DFT results

CaCu9Cd2 in P4/mbm was studied in r2SCAN, where its ρλ along the worst axis equals 13.6 ×10⁻¹⁶ Ω m².
Ag6BrF7 in R3, no. 146 was studied in r2SCAN, where its mean atomic volume equals 15.9 Å³/atom.
Y2Sc2BiP in I4mm, no. 107 was studied in r2SCAN, where its average spin moment per Sc atom including induced moments equals 0.64 μ_B.
Y2CoCuGe4 in Amm2, no. 38 was studied in r2SCAN, where its ρλ along the worst axis equals 32.0 ×10⁻¹⁶ Ω m².
NiVTe in P-3m1, no. 164 was studied in r2SCAN+rVV10, where its ε″ (interband, 0.5 eV) equals 47, its ε″ (interband, 0.75 eV) equals 17, its ε″ (interband, 1 eV) equals 18, its ε″ (interband, 1.25 eV) equals 16, its ε″ (interband, 1.5 eV) equals 19 and its ε″ (interband, 2 eV) equals 18.
YCo2RhSi2 in Imma, no. 74 was studied in r2SCAN, where its real part of the dielectric constant at a wavelength of 633 nm equals -0.62 and its imaginary relative permittivity (2nk) at 633 nm equals 18.
Within r2SCAN, BiZrTaO6 in P-31c, no. 163 is found to have a C11 of 297 GPa, a C12 of 142 GPa, a C13 of 98.2 GPa, a C33 of 153 GPa, a C44 of 71.8 GPa and a C15 of 18.4 GPa.
Sr4GeAs4 in P-43n was studied in r2SCAN+rVV10, where its E(VB) − E(VB−1) equals 0.00 eV.